Compound, System, Method, Remark, Impurity segregation energy with respect to a substitutional lattice site in bulk Al3Sc (negative if bound) [eV]
Ta substituting for Sc at the Σ5 (310)[001] symmetric tilt grain boundary in L1_2-Al3Sc, "substituting on the most compressed Sc site, one solute atom per 1.06 nm²", r2SCAN meta-GGA, not checked against measurements, -0.05
Mn substituting for Sc at the coincidence interface of Al3Sc(111) with N-terminated TiN(111), "substituting on the most compressed Sc site, one solute atom per 0.87 nm², matched at 1:4 surface cells, rotated by 0°, TiN strained by -3.4% and -3.4%", r2SCAN meta-GGA, "not checked against measurements; an idealized interface, with no sites tried inside the TiN", -0.15